{"formula": "SnBeAg2Te4", "sg": "I-42m", "xc": "r2SCAN", "theoretical band gap [eV]": 0.00}
{"formula": "TiFeGe", "sg": "P-62m", "xc": "r2SCAN", "shear modulus [GPa]": 78, "Young's modulus [GPa]": 199}
{"formula": "V6IrSi", "sg": "Pm-3", "xc": "r2SCAN", "density [g/cm³]": 8.31, "energy above competing phases [meV/atom]": 19, "cohesive energy [eV/atom]": 5.49, "states at Fermi level [per eV per atom]": 1.04}
{"formula": "Ti2Sc2O7", "sg": "Fd-3m", "xc": "r2SCAN", "volume [Å³ per atom]": 10.7}
{"formula": "Al2GeO5", "sg": "Cmcm", "xc": "HSE06", "theoretical least direct gap [eV]": 6.02}
{"formula": "scandium(III) chloride (ScCl3)", "sg": "C2/m", "xc": "r2SCAN+rVV10", "density [g/cm³]": 2.44, "energy above competing phases [meV/atom]": -740, "cohesive energy [eV/atom]": 4.55, "measured": "ScCl3 (D0_5 type, R-3): density = 2.39 g/cm³; ScCl3 (R-3): cohesive energy = 4.45 eV per atom (heats of formation)"}
{"formula": "ordered Mg0.5Cd0.25Zn0.25S", "sg": "Pmn2_1", "xc": "r2SCAN+rVV10", "bulk modulus [GPa]": 66}
{"formula": "YGa2", "sg": "P6/mmm", "xc": "r2SCAN+rVV10", "net moment [μB per atom]": 0.00}